SCAN+rVV10 predicts that BaCaZnCd (space group F-43m) has a density of electronic states g(E) within roughly 0.2 eV on either side of the Fermi level of 0.784 states/eV per atom and an average band velocity magnitude at EF of 4.395 10⁵ m/s.
HSEsol predicts that Y2PdNiAl4 (space group Amm2) has a density of electronic states g(E) within roughly 0.2 eV on either side of the Fermi level of 0.342 states/eV per atom.